First-principles data

crystal  space group  theory  total magnetic moment per atom [μB per atom]
CsInSnCl6  Pna2_1, No. 33  HSEsol  0.0
Rb2Au7As4  C2, No. 5  r2SCAN  0.0
MoMnP  P21/m  r2SCAN  0.0
Li4TiS4  I-42m, No. 121  r2SCAN+rVV10  0.0
BaNi4O8  P-3m1, No. 164  r2SCAN+U  0.0
Cu2SiTe3  C222_1, No. 20  r2SCAN  0.0
CsV2Se4  P-1, No. 2  PBE  0.4
AgSiF6  P21  r2SCAN  0.0
Mg2AlCr3O8  R-3m, No. 166  r2SCAN  0.0
Ba2BiO3I  R-3, No. 148  r2SCAN+rVV10  0.0
Cs2BeCl4  P21/m  r2SCAN  0.0
ScNiSb  Pnma, No. 62  PBE  0.0
Nb5Pt3B  P6_3/mcm, No. 193  r2SCAN  0.0
Sr3Si2As4  C2/c, No. 15  r2SCAN  0.0
ZnInGaS4  P3m1  r2SCAN+rVV10  0.0
AlAsO4  P3_121, No. 152  r2SCAN  0.0
(S3F3)(AsF6)  Cm, No. 8  r2SCAN+D4  0.0
Ni4MnO5  I4/mmm, No. 139  r2SCAN+U  0.0
Lu2Hf2O7  Ama2, No. 40  r2SCAN  0.0
NaCa2Ru2Si2  I4/mmm, No. 139  r2SCAN  0.0
P2S18  P-1, No. 2  r2SCAN+D4  0.0
Au2Ga2Bi  P-3m1, No. 164  r2SCAN  0.0
YHfO2N  Cm, No. 8  r2SCAN  0.0
NiCuAl3  P3m1, No. 156  r2SCAN  0.0
LiTlZnSe2  P3m1, No. 156  r2SCAN  0.0
Sr2Fe2O5  Ima2  r2SCAN+U+rVV10  0.0
Mo3Si4N9  P-6m2, No. 187  PBE  0.0
Pd2SbTe  P-6m2, No. 187  r2SCAN  0.0
HfWF3  Pmmm, No. 47  r2SCAN  0.0
O3-NaCoO2  R-3m, No. 166  PBE  0.0
ZrNbTc2  Fm-3m, No. 225  r2SCAN  0.0
LaCrF6  R-3m, No. 166  r2SCAN+U  0.4